Calculated properties

With scalar-relativistic r2SCAN, we obtain for an isolated system of one neutral oxygen atom and one neutral copper atom (zero of energy at infinitely separated atoms, lowest electronic state obtained) (remark: not checked against measurements) an interatomic potential energy U(r) at r = 0.125 Å of 11084.0 eV, an interatomic potential energy U(r) at r = 0.15 Å of 7987.8 eV, an interatomic potential energy U(r) at r = 0.2 Å of 4520.3 eV, an interatomic potential energy U(r) at r = 0.25 Å of 2809.7 eV, an interatomic potential energy U(r) at r = 0.3 Å of 1880.8 eV and an interatomic potential energy U(r) at r = 0.35 Å of 1309.9 eV. Calculations on an isolated system of one neutral carbon atom and one neutral selenium atom (zero of energy at infinitely separated atoms, lowest electronic state obtained) with scalar-relativistic CCSD(T) (remark: not checked against measurements) yield an interatomic potential energy U(r) at r = 0.4 Å of 844.3 eV, an interatomic potential energy U(r) at r = 0.45 Å of 603.3 eV, an interatomic potential energy U(r) at r = 0.5 Å of 440.9 eV, an interatomic potential energy U(r) at r = 0.6 Å of 251.1 eV, an interatomic potential energy U(r) at r = 0.7 Å of 152.8 eV and an interatomic potential energy U(r) at r = 0.8 Å of 94.59 eV. Calculations on an isolated pair of neutral Li and Bi atoms (lowest electronic state found, relative to the separate atoms) with scalar-relativistic LDA (remark: not checked against measurements; lacks spin-orbit coupling, which matters here) yield an interatomic potential energy U(r) at r = 1.3 Å of 12.23 eV, an interatomic potential energy U(r) at r = 1.4 Å of 8.289 eV, an interatomic potential energy U(r) at r = 1.5 Å of 5.631 eV, an interatomic potential energy U(r) at r = 1.6 Å of 3.825 eV, an interatomic potential energy U(r) at r = 1.8 Å of 1.168 eV and an interatomic potential energy U(r) at r = 2 Å of -0.370 eV. With scalar-relativistic r2SCAN, we obtain for an isolated system of one neutral strontium atom and one neutral lead atom (zero of energy at infinitely separated atoms, lowest electronic state obtained) (remark: not checked against measurements; lacks spin-orbit coupling, which matters here) an interatomic potential energy U(r) at r = 1.1 Å of 187.2 eV, an interatomic potential energy U(r) at r = 1.2 Å of 126.1 eV, an interatomic potential energy U(r) at r = 1.3 Å of 86.37 eV, an interatomic potential energy U(r) at r = 1.4 Å of 59.78 eV, an interatomic potential energy U(r) at r = 1.5 Å of 41.62 eV and an interatomic potential energy U(r) at r = 1.6 Å of 29.06 eV. Calculations on an isolated system of one neutral arsenic atom and one neutral bromine atom (zero of energy at infinitely separated atoms, lowest electronic state obtained) with scalar-relativistic LDA (remark: not checked against measurements) yield an interatomic potential energy U(r) at r = 1.2 Å of 55.58 eV, an interatomic potential energy U(r) at r = 1.3 Å of 35.34 eV, an interatomic potential energy U(r) at r = 1.4 Å of 21.67 eV, an interatomic potential energy U(r) at r = 1.5 Å of 12.48 eV, an interatomic potential energy U(r) at r = 1.6 Å of 6.355 eV and an interatomic potential energy U(r) at r = 1.8 Å of -0.277 eV. With scalar-relativistic CCSD(T), we obtain for an isolated system of one neutral cobalt atom and one neutral gold atom (zero of energy at infinitely separated atoms, lowest electronic state obtained) (remark: not checked against measurements; less sure, as one determinant describes the pair poorly) an interatomic potential energy U(r) at r = 1.5 Å of 16.76 eV, an interatomic potential energy U(r) at r = 1.6 Å of 10.01 eV, an interatomic potential energy U(r) at r = 1.8 Å of 2.745 eV and an interatomic potential energy U(r) at r = 2 Å of -0.354 eV. With scalar-relativistic CCSD(T), we obtain for an isolated pair of neutral He and Rb atoms (lowest electronic state found, relative to the separate atoms) (remark: not checked against measurements) an interatomic potential energy U(r) at r = 0.3 Å of 657.3 eV, an interatomic potential energy U(r) at r = 0.35 Å of 475.1 eV, an interatomic potential energy U(r) at r = 0.4 Å of 354.4 eV, an interatomic potential energy U(r) at r = 0.45 Å of 267.9 eV, an interatomic potential energy U(r) at r = 0.5 Å of 204.2 eV and an interatomic potential energy U(r) at r = 0.6 Å of 122.1 eV. With scalar-relativistic Hartree-Fock, we obtain for an isolated pair of neutral Al and P atoms (lowest electronic state found, relative to the separate atoms) (remark: not checked against measurements) an interatomic potential energy U(r) at r = 1.5 Å of 7.963 eV, an interatomic potential energy U(r) at r = 1.6 Å of 4.944 eV, an interatomic potential energy U(r) at r = 1.8 Å of 1.250 eV and an interatomic potential energy U(r) at r = 2 Å of -0.310 eV.